First-principles data

Formula, Case, Theory, Emission width at 300 K (hole capture at charge 0) [eV]
scheelite-type potassium tetraoxotechnetate(VII), fluorine dopant on an oxygen site (F_O), r2SCAN with HSE06 band edges, 0.61